We ran transition-state theory on r2SCAN+rVV10 (no better than guessing on published processes) on the initial uptake of HfCl4 after the inhibitor aniline (100 Pa; a full layer wherever it stays) on Pt(111) (clean) vs. a-SiO₂ (4.1 OH nm⁻²) (gas-phase precursor at a pressure of 10 Pa) (remark: this method missed its lab check on sticking probabilities; first steps on ideal surfaces, not a film's selectivity; one patch of a glass that a learned potential made; the slab has a lower form; this approach missed its lab check on selectivity) and found that its orders of magnitude by which uptake on Pt(111) is faster than on SiO₂ at 150 °C is 0.0.